First-principles data

Be3CdTe4 [P-43m], at the lattice parameters of Be3ZnTe4 by SCAN0 → calculated smallest direct gap 3.331 eV
Ca4N2ClI [P-6m2], -3% uniaxial deformation along [11-20], cell otherwise fixed by r²SCAN0 → calculated band gap 4.25 eV
Al2NP [P3m1] by PET-OMat-S (machine-learned potential) → volume 15.3 Å³ per atom
Au5Cd [P-62m] by r2SCAN meta-GGA → volume 17.9 Å³ per atom
AuBe5-type ZrNi5 [F-43m] by rMS-RPBEl → spin polarisation near the Fermi level -45.43 %, largest spin moment on one atom 0.657 μB
RePd2PtO6 [Cmmm] by vdW-DF2 → density of states within about 0.2 eV of the Fermi level 0.729 states/eV per atom
V3WSi2C2 [P3m1] by DFT (PBEsol) (remark: without LO-TO splitting) → top optical phonon 672 cm⁻¹
CaRh2TlSi [I4mm], at p = 5 GPa by PET-MAD-S 1.6 (machine-learned potential) (remark: without LO-TO splitting) → top optical phonon 400 cm⁻¹
TlGa4AlP6 [P3m1] by DFT-LDA → hole mass (harmonic mean over directions) 0.248 m_e
Ag4Al3 [Immm], under biaxial strain of +2% in the (001) plane, other dimensions fixed by EAM (force field) (remark: doubtful: it relaxed to a cell whose proportions differ from the given one's by over 8%) → energy relative to the unstrained cell 8.605 meV/atom, mean in-plane stress, positive in tension 3.712 GPa
Hg7Cu [Fmmm], on the lattice of Ag7Cu by DFT (PBEsol) (remark: without LO-TO splitting) → top optical phonon 186 cm⁻¹
Pd2AgZn6 [P-62m] by vdW-DF3-opt2 → density of states within about 0.2 eV of the Fermi level 0.284 states/eV per atom
BaSeS [Cmcm] by rev-vdW-DF2 → volume 30.0 Å³ per atom
HfZrGe2O8 [I-4m2] by DD-r²SCANH → calculated smallest direct gap 7.439 eV
HgZnSn2As4 [I-4] by PET-OMAD-S (machine-learned potential) → shear modulus (Hill average) 24.86 GPa, Young's modulus (Hill average) 64.94 GPa, elastic constant C11 76.35 GPa, elastic constant C12 45.76 GPa, elastic constant C13 45.11 GPa, elastic constant C33 77.29 GPa
In5N2P2As [R3m], (0001) in-plane biaxial strain of +2.4% by r²SCAN+SOC → calculated band gap 0.00 eV